Calculated properties

parallel bilayer of WSe2 with its upper layer shifted 1/6 of the cell's long diagonal from AbA AbA stacking, under a vertical pressure of 0.5 GPa, sites lettered from the bottom, anions in capitals, AbA BcB is at 1/3; r²SCAN+rVV10 (remark: not checked against measurements); H − H(AbA BcB) 53.19 meV per unit cell; vdW gap d_vdW (atomic plane to atomic plane) 3.547 Å; electrostatic potential offset between vacuum plateaus (top minus bottom) -9.5 mV